With HSE06 hybrid DFT, we obtain for the Sn-vacancy pair (Sn_Ga–V_As) in zinc blende gallium arsenide (in its lowest form at each charge) (remark: it may have changed its form) a formation energy relative to the unstrained crystal at -2% biaxial strain in the (001) plane, most stable orientation, defect charge 0 of -466 meV.
With HSE06 hybrid DFT, we obtain for the Au-B pair (Au_Si–B_Si) in c-silicon (in its lowest form at each charge) (remark: a charge isn't stable at this strain) a ΔE_f at -2% biaxial strain in the (001) plane, lowest-energy defect orientation, q = +1, E_F = E_VBM of -305 meV and a ΔE_f at +2% biaxial strain in the (001) plane, lowest-energy defect orientation, q = +1, E_F = E_VBM of 287 meV.